First-principles data

CsLiFeS2 in Cmme, spins parallel
functional: DFT (PBEsol)
unit cell dimension a: 5.592 angstrom
cell length b: 13.79 angstrom
lattice parameter c: 5.760 angstrom
mass density: 3.887 g/cm³
mean nearest-neighbour (NN) spacing: 2.585 angstrom

Ca2MgPd4Al3 in P-4m2
functional: DFT (PBEsol)
mean atomic volume: 19 Å³ per atom

ordered Cs1.5Rb0.5KAs in P3m1
functional: PET-MAD-S 1.6 (machine-learned potential)
elastic stiffness constant C44: 6.32 GPa
Poisson's ratio (Hill): 0.294
longitudinal wave velocity of the polycrystalline aggregate: 2.412 km/s
S-wave velocity of the polycrystalline material: 1.304 km/s
θD^el: 123.2 K

ordered Ge0.2Si0.8C in Cm
functional: GFN1-xTB (tight binding)
hole conductivity effective mass (directional harmonic mean): 0.699 m₀
Hill-averaged shear modulus GH: 131.6 GPa
E_Hill: 322.8 GPa
Poisson's ratio (Hill): 0.226
empirically estimated Vickers hardness: 19.87 GPa

ScWCo in Imma
functional: MACE-MPA-0 (machine-learned potential)
mean atomic volume: 16 Å³ per atom

Rb2MgMnF6 in P4/mmm, +0.5% (001) biaxial strain
functional: DFT (r2SCAN)
remark: not the ground state
mean atomic volume: 14 Å³ per atom

HfSnW2O10 in Cm, on the lattice of HfVW2O10
functional: GW (G₀W₀@r2SCAN)
calculated band-gap energy: 1.8 eV

Xe in Im-3m
functional: HSE06+D3
average electron effective mass: 0.45 m₀